Formula & Symmetry & Case & Theory & Remark & Result \\
\hline
BaCu$_{2}$Ga & R-3m & (10-14) surface & r2SCAN & - & surface energy per unit area 0.79 J/m^2 \\
Pd$_{5}$AlGe & P4/mmm & (100) surface & r2SCAN & on (100), with the saddle 0.32 eV below the gas & H$_{2}$S dissociation barrier starting from the gas-phase molecule at the r2SCAN level 0.00 eV \\
Na$_{2}$Pd$_{3}$O$_{4}$ & Immm & - & r2SCAN+rVV10 & - & modulus of rigidity (G) 38 GPa; E-modulus 104 GPa \\
AgSn$_{2}$Se$_{3}$ & Immm & (010) surface & r2SCAN+rVV10 & - & electron work function 4.48 eV \\